DFT results

Task: estimate the DFT-HSE06 result for interstitial oxygen near the interface of amorphous Al2O3 on (-201) β-Ga2O3 (0.7 Å into the β-Ga2O3 from interface 1, bonded to 3 Ga at charge +1, bonded to 3 Ga at charge -2) (remark: one site in one model; the defect moves or rebonds away from this site; not converged with the cell's size; its depth differs with its charge; this method missed its lab check).
Answer: ε(0/-2) − E_VBM(β-Ga2O3) 3.32 eV, transition level below conduction band of β-Ga2O3 (0/-2) 0.87 eV, E(0/-2) − EV, with EV of amorphous Al2O3 2.63 eV and depth of the (0/-2) defect level below the conduction band edge of amorphous Al2O3 2.81 eV

Task: estimate the DFT-HSE06 result for the N-decorated V_O near the interface between amorphous SiO2 and the (-201) face of β-Ga2O3 (1.0 Å into β-Ga2O3 from interface 1) (remark: one site in one model; a metastable level; the passivant doesn't stay bonded at the defect; the defect moves or rebonds away from this site; includes a wider rearrangement of the stack; this method missed its lab check).
Answer: ε(+4/+3) − E_VBM(β-Ga2O3) 2.12 eV